- Tl3Bi2InS6 (space group C2/m): r2SCAN+rVV10 shifted to the HSE06 gap refractive index at 589 nm (along b) 4.03, refractive index at 589 nm (along a) 4.03, refractive index at 589 nm (perpendicular to the ab plane) 4.32
- UTl2KBr6 (space group No. 146): r2SCAN+U electron mass (in the ab plane) 3.1 m_e, electron mass (along c) 1.9 m_e
- ZrPdTe2 (space group No. 14): r2SCAN+rVV10 quadrupole coupling size (Zr) 32.3 MHz, highest NQR line (Zr) 8.78 MHz
- MoCs2Br2Cl4 (space group No. 139): r2SCAN+U+rVV10 shifted to the HSE06 gap refractive index at 589 nm (across c) 2.06, refractive index at 589 nm (along c) 2.00
- Pt3MgSr2Ge4 (space group No. 115): r²SCAN unscreened plasma energy of free electrons 4.77 eV, least unscreened plasma energy over polarisations 3.84 eV, lowest plasmon 13.54 eV, plasmonic quality −ε1/ε2 at 633 nm 0.60, sunlight absorbed by an opaque piece 39 %, daylight through a 10 nm film 41 %
- BiPtCa (space group No. 62): r²SCAN reflectance (450 nm) 44 %, reflectance (550 nm) 47 %, reflectance (633 nm) 48 %, reflectance (650 nm) 48 %
- SnPd2SrAs (space group No. 129): r²SCAN volume 21.9 Å³ per atom
- V2Al2Rb2O9 (space group No. 2): HSE06 computed least direct gap 5.16 eV, computed band gap with spin-orbit coupling 5.15 eV